Calculated properties

hexagonal Nd(OH)3 by r²SCAN+rVV10 -> volume 9.4 Å³ per atom